Computed values

Formula, Space group, Theory, Remark, Energy of formation [eV per atom], expt.
Zn₇S₅Se₂, "I-4m2, No. 119", r²SCAN, doubtful: it includes the strain energy of another functional's geometry, -0.9, -
WZrC₂, "P-6m2, No. 187", revPBE, -, -0.1, -
Nb₄As₃P, "C2, No. 5", GGA-PBEsol, -, -0.8, -
Co₈Ge₅Si₃, "R3, No. 146", GGA-PBEsol, doubtful: it includes the strain energy of another functional's geometry, -0.4, -
GaB₅N₄P₂, "Amm2, No. 38", PBE+D3(BJ), -, -0.3, -
Ti₃HfO₈, "C222, No. 21", LAK, doubtful: it includes the strain energy of another functional's geometry, -3.5, -
ZrSi₃O₈, "Pm, No. 6", rSCAN, doubtful: it includes the strain energy of another functional's geometry, -3.0, -
zinc-blende hafnium carbide, "F-43m, No. 216", PET-OMat-S (machine-learned potential), -, -0.4, "HfC (B1, Fm-3m): formation enthalpy -230.3 kJ/mol, or -1.193 eV/atom (298 K)"
Hf₂Si₂SO₇, "Cm, No. 8", SevenNet-l3i5 (machine-learned potential), -, -2.8, -
NbRbS₃, "Amm2, No. 38", r²SCAN, doubtful: it includes the strain energy of another functional's geometry, -1.2, -
V₃IrO₈, "C2/m, No. 12", MS2, doubtful: it includes the strain energy of another functional's geometry, -2.1, -
Pd3Cu3Sn2, R-3m, MACE-MPA-0 (machine-learned potential), -, -0.3, -
Li2Pd4BiAsO8, P4mm, r²SCAN, doubtful: it includes the strain energy of another functional's geometry, -1.2, -
AsNbO4, P-4m2, GGA-PBE, doubtful: it includes the strain energy of another functional's geometry, -1.7, -
Hf₂LaRbO₆, "P4/mmm, No. 123", SevenNet-l3i5 (machine-learned potential), -, -3.3, -
TaMg₁₄Na, "P-6m2, No. 187", WC, doubtful: it includes the strain energy of another functional's geometry, 0.1, -
AlYSe₃, "P6₃/mmc, No. 194", GGA-PBEsol, -, -1.2, -
cubic perovskite rubidium germanium bromide, -, PBE+D3(BJ), -, -1.3, -
Ca2ZrSnO6, Amm2, GGA-PBE, doubtful: it includes the strain energy of another functional's geometry, -2.6, -
ZnPbSSe, P3m1, GGA-PBEsol, -, -0.5, -
Ni₂PtCo, "Cmmm, No. 65", r²SCAN, doubtful: it includes the strain energy of another functional's geometry, -0.1, -
SrCsBrCl₂, "P4/mmm, No. 123", PET-MAD-S 1.6 (machine-learned potential), -, -2.6, -
Ta₂Co₃Si₄, "P-3m1, No. 164", MACE-MPA-0 (machine-learned potential), -, -0.3, -
BaCaRu2O6, I-42m, SCAN, doubtful: it includes the strain energy of another functional's geometry, -2.0, -